{"compound": "Ca₃S₂BrCl", "space_group": "Cm, #8", "method": "LDA", "lowest ω_opt(Γ) (< 0 if imaginary) [cm⁻¹]": 83.20}
{"compound": "Au₃Cu₅", "space_group": "Cmmm, #65", "system": "at 9 GPa", "method": "r2SCAN", "lowest ω_opt(Γ) (< 0 if imaginary) [cm⁻¹]": 66.05}